Computed values

zirconium boride (P6/mmm, #191), Zn diffusion via vacancies, Zr sublattice, paired with V_Zr, rich limits at the elemental references or the onset of spontaneous vacancy formation, other compounds not considered by RPBE on r2SCAN geometries (remark: the same calculation in r2SCAN missed its lab check; may not be converged with the cell's size; diffusion in real samples may be far faster) -> activation energy of diffusion with equilibrium vacancies (Zr-rich) 9.50 eV, activation energy of diffusion with equilibrium vacancies (B-rich) 6.51 eV
titanium monosilicide (Pnma, #62), Mo diffusion via vacancies, replacing titanium, paired with a titanium vacancy, axes b < c < a, rich limits from the pure elements or spontaneous vacancy formation, competing compounds not considered by DFT-r2SCAN (remark: this method missed its lab check; diffusion in real samples may be far faster) -> activation energy of diffusion with equilibrium vacancies (Ti-rich) 7.05 eV, activation energy of diffusion with equilibrium vacancies (Si-rich) 5.44 eV
cobalt disilicide (Fm-3m, #225), Bi diffusion via vacancies, Si sublattice, paired with V_Si, rich limits at the elemental references or the onset of spontaneous vacancy formation, other compounds not considered by optB86b-vdW on r2SCAN geometries (remark: the same calculation in r2SCAN missed its lab check; diffusion in real samples may be far faster) -> activation energy of diffusion with equilibrium vacancies (Co-rich) 1.93 eV, activation energy of diffusion with equilibrium vacancies (Si-rich) 2.60 eV
tantalum mononitride (P-62m, #189), Au diffusion via vacancies, Ta sublattice, paired with V_Ta, rich limits at the elemental references or the onset of spontaneous vacancy formation, other compounds not considered by optB86b-vdW on r2SCAN geometries (remark: the same calculation in r2SCAN missed its lab check; may not be converged with the cell's size; diffusion in real samples may be far faster) -> activation energy of diffusion with equilibrium vacancies (Ta-rich) 6.52 eV, activation energy of diffusion with equilibrium vacancies (N-rich) 3.84 eV